DFT results

Compound & Symmetry & System & Theory & Remark & Result \\
\hline
cubic titanium & #229 & - & AM05 & doubtful: the cell is unstable against strain in DFT & stiffness matrix element C11 107.3 GPa; stiffness matrix element C12 120.1 GPa; stiffness matrix element C44 44.13 GPa \\
trigonal PbGeCO & #156 & - & rev-vdW-DF2 & doubtful: the cell is unstable against strain in DFT & stiffness matrix element C11 197.2 GPa; stiffness matrix element C12 53.41 GPa; stiffness matrix element C13 17.08 GPa; stiffness matrix element C33 69.19 GPa; stiffness matrix element C44 -179.3 GPa \\
Ca2NdIn & Fm-3m & - & MACE-MPA-0 (machine-learned potential) & - & stiffness matrix element C11 23.82 GPa; stiffness matrix element C12 28.74 GPa; stiffness matrix element C44 19.13 GPa \\
SnSSe & P3m1 & on the lattice of GeSSe & PBE+D3(BJ) & doubtful & stiffness matrix element C11 184.2 GPa \\
NbRu & Pm-3m & on the lattice of ZrRu & MACE-MPA-0 (machine-learned potential) & - & stiffness matrix element C11 99.44 GPa; stiffness matrix element C12 136.4 GPa; stiffness matrix element C44 19.68 GPa \\
tetragonal NaCuLu2O4 & #119 & - & MACE-MPA-0 (machine-learned potential) & - & stiffness matrix element C11 170.6 GPa; stiffness matrix element C12 176.9 GPa; stiffness matrix element C13 74.68 GPa; stiffness matrix element C33 102.6 GPa; stiffness matrix element C44 51.60 GPa \\
rhombohedral Mo2CSi & #166 & - & PET-OMat-S (machine-learned potential) & - & stiffness matrix element C11 248.4 GPa; stiffness matrix element C12 132.3 GPa; stiffness matrix element C13 188.9 GPa; stiffness matrix element C33 363.2 GPa; stiffness matrix element C44 -7.28 GPa \\
tetragonal Fe4AsP & #99 & - & SevenNet-0 (machine-learned potential) & - & stiffness matrix element C11 168.6 GPa; stiffness matrix element C12 97.57 GPa; stiffness matrix element C13 114.8 GPa; stiffness matrix element C33 273.9 GPa; stiffness matrix element C44 -41.42 GPa \\